Computed values

## reaction Pt(CH3)3Cp(g) + 2 HCHO(g) → Pt(s) + 4 C2H2(g) + 2 CO(g) + 5 H2(g)
r²SCAN+rVV10//rev-vdW-DF2 results
remark: this method missed its lab check, putting depositions too far uphill
reaction energy without zero-point or thermal corrections: 10.29 eV
Gibbs free energy of reaction at 200 °C and 1 bar partial pressure of each gas: 3.87 eV
Gibbs free energy of reaction at 300 °C and 1 bar partial pressure of each gas: 2.79 eV
Gibbs free energy of reaction at 400 °C and 1 bar partial pressure of each gas: 1.69 eV

## reaction Ni(Me-amd)2(g) + SiH4(g) → Ni(s) + [CH3][N]1[SiH]2[N]([CH3])[C]12[CH3](g) + C2H6(g) + 2 CH2NH(g), Me-amd: N,N'-dimethylacetamidinate
rev-vdW-DF2 results
remark: this method missed its lab check, putting depositions too far uphill
reaction energy without zero-point or thermal corrections: 0.46 eV
Gibbs free energy of reaction at 200 °C and 1 bar partial pressure of each gas: -1.08 eV
Gibbs free energy of reaction at 300 °C and 1 bar partial pressure of each gas: -1.42 eV
Gibbs free energy of reaction at 400 °C and 1 bar partial pressure of each gas: -1.74 eV

## reaction MoH2Cp2(g) + 5 SiH2I2(g) → MoSi2(s) + 2 cyclo[CH(SiI3)CHCHCHCH](g) + SiI4(g) + 6 H2(g)
optB88-vdW//rev-vdW-DF2 results
remark: this method missed its lab check, putting depositions too far uphill
reaction energy without zero-point or thermal corrections: -1.64 eV
Gibbs free energy of reaction at 200 °C and 1 bar partial pressure of each gas: -3.00 eV
Gibbs free energy of reaction at 300 °C and 1 bar partial pressure of each gas: -3.25 eV
Gibbs free energy of reaction at 400 °C and 1 bar partial pressure of each gas: -3.52 eV

## reaction Rh(cod)Cp(g) + 5/4 CH3OH(g) → Rh(s) + 13/8 cod(g) + 5/4 HCHO(g), cod: 1,5-cyclooctadiene
rev-vdW-DF2 results
remark: this method missed its lab check, putting depositions too far uphill
reaction energy without zero-point or thermal corrections: 0.83 eV
Gibbs free energy of reaction at 200 °C and 1 bar partial pressure of each gas: 0.23 eV
Gibbs free energy of reaction at 300 °C and 1 bar partial pressure of each gas: 0.12 eV
Gibbs free energy of reaction at 400 °C and 1 bar partial pressure of each gas: 0.01 eV

## reaction 7/5 WO2Cl2(g) + 4/5 SiH(CH3)3(g) → W(s) + 2/5 WOCl3(g) + 4/5 SiCl2(g) + 12/5 CO(g) + 4 H2(g)
rev-vdW-DF2 results
remark: this method missed its lab check, putting depositions too far uphill
reaction energy without zero-point or thermal corrections: 6.90 eV
Gibbs free energy of reaction at 200 °C and 1 bar partial pressure of each gas: 2.71 eV
Gibbs free energy of reaction at 300 °C and 1 bar partial pressure of each gas: 2.00 eV
Gibbs free energy of reaction at 400 °C and 1 bar partial pressure of each gas: 1.29 eV

## reaction 1/3 [CuI]3(g) + BH3(g) → Cu(s) + BH2I(g) + 1/2 H2(g)
optB88-vdW//rev-vdW-DF2 results
remark: this method missed its lab check, putting depositions too far uphill
reaction energy without zero-point or thermal corrections: -0.53 eV
Gibbs free energy of reaction at 200 °C and 1 bar partial pressure of each gas: -0.59 eV
Gibbs free energy of reaction at 300 °C and 1 bar partial pressure of each gas: -0.60 eV
Gibbs free energy of reaction at 400 °C and 1 bar partial pressure of each gas: -0.61 eV